Computed values

PuSI in Pmmn by r²SCAN+rVV10 => energy of formation -1.78 eV per atom
Hf3Mn2Ir in P-3m1, element: H by DFT-r2SCAN => mean binding energy of the H that fills it 0.29 eV
NaAgS in P4222 by DFT-r2SCAN => calculated band gap 2.17 eV
Fe2Co4AlSi in P4/mmm, double counting: fixed, kelvin: 600 by PBEsol+DMFT at 600 K with a fixed double counting, paramagnetic => paramagnet's gap by DMFT 0.0 eV, paramagnet's largest lasting local moment along one axis by DMFT 2.5 μB, largest instantaneous local moment along one axis by DMFT 2.75 μB
Fe7Rh2Pd3 in P-4m2 by DFT-r2SCAN => volume 13.2 Å³ per atom
Ba2CuO4 in I4/mmm by DFT-r2SCAN => density 6.44 g/cm³, cohesive energy 4.69 eV/atom, states at Fermi level 0.34 per eV per atom
Rb2Ti5O8N2 in Cm by r²SCAN+rVV10 => density 4.34 g/cm³, energy above competing phases 28 meV/atom, cohesive energy 6.26 eV/atom
CaNdMg4Sb4 in P-3m1 by r²SCAN+rVV10 => energy of formation -0.84 eV per atom
ScGaO3 in R-3 by vdW-DF-cx => calculated least direct gap 4.41 eV
TiNi3P in P4/nmm by r²SCAN+rVV10 (remark: the magnetic order is undecided) => net moment 0.00 μB per atom
SrGe2S5 in Cm by DFT-r2SCAN => net moment 0.00 μB per atom
Li3Mn4As4 in P-42m by DFT-r2SCAN => largest atomic moment 4.11 μB, magnetisation 0.50 T, size of the spin polarisation at Fermi level 100 %, lead of parallel spins over the best other order -254.5 meV per magnetic atom
Cs12Cr5O16F7 in C2 by r²SCAN+U (remark: the magnetic order is undecided) => largest atomic moment 2.42 μB, magnetisation 0.04 T, lead of parallel spins over the best other order 0.0 meV per magnetic atom
KMnO2 in Pmc21 by DFT-r2SCAN => energy of formation -1.98 eV per atom
MnO2 in P2/m, compare: structure by DFT-PBEsol => band gap in PBEsol 0.23 eV [measured: MnO2 (phase not stated): band gap = 0.25 eV]
RbWBr6 in C2/c by r²SCAN+U+rVV10 (remark: the magnetic order is undecided) => largest atomic moment 0.77 μB, magnetisation 0.05 T, lead of parallel spins over the best other order 0.0 meV per magnetic atom
CrTcF6 in P4/m by r²SCAN+U => energy of formation -2.57 eV per atom
Cs2TlBiF6 in Fm-3m by PBEsol, harmonic => lowest optical phonon at Γ (negative if imaginary) by PBEsol -75 cm⁻¹, highest phonon at Γ without the LO shift by PBEsol 446 cm⁻¹, lowest phonon among the waves that double the cell (negative if imaginary) by PBEsol -74 cm⁻¹, most imaginary phonon (negative, or 0 if there is none) by PBEsol -75 cm⁻¹, top of the phonon spectrum by PBEsol 446 cm⁻¹, frequency of the octahedra's tilt (negative if imaginary) by PBEsol -75 cm⁻¹
SrLaFeTcO6 in Pc by DFT-r2SCAN => volume 12.3 Å³ per atom
Li3Mn2ZnP3 in Imm2 by r²SCAN+rVV10 => energy of formation -0.68 eV per atom
K2Y2GeTe5 in R3m by r²SCAN+rVV10 => energy of formation -1.31 eV per atom
TiTaFe3Si in P63mc by DFT-r2SCAN => density 9.08 g/cm³, energy above competing phases 9 meV/atom, cohesive energy 5.64 eV/atom, states at Fermi level 0.37 per eV per atom
RbCaPt4 in Cmmm by DFT-r2SCAN => net moment 0.00 μB per atom
Sr2LaFe3O9 in P-3m1 by r²SCAN+U => energy of formation -2.44 eV per atom
K2MgCrCl6 in I4/mmm by r²SCAN+U+rVV10 => calculated band gap 1.05 eV
NaEuBO3 in C2/m by the free ion's multiplets => free f ion's effective moment at 300 K 7.9 μB
Sc2Cl3 in C2/m by a fit to the RPA's screening (on r²SCAN's bands) => inverse range of the screening 1.27 Å⁻¹
Li2HfTeO6 in R3 by PBEsol, Reuss's bound at 300 K => Reuss bulk modulus at 300 K by PBEsol 125 GPa
Ba4PtBi2 in I-42d by DFT-PBE => volume 40.6 Å³ per atom
MgNiO2 in P4/mmm by r²SCAN+U => volume 9.2 Å³ per atom
Li2BaMg2Te4 in C222 by DFT-PBEsol => volume 31.8 Å³ per atom
K2Be3SiAs4 in Cm by r²SCAN+rVV10 => bulk modulus 42 GPa, shear modulus 24 GPa, Young's modulus 61 GPa